Simulation summary

Formula, Space group, Theory, Result
intermetallic La2Zn3Al, "Fmmm, orthorhombic", r²SCAN, net magnetic moment μ 0.09 μB per atom
aluminum molybdenum sulfide AlMo4S8, "R3m, rhombohedral", r²SCAN, average Bader volume per Al atom 5.4 Å3; average Bader volume per Mo atom 12.8 Å3; average Bader volume per S atom 22.2 Å3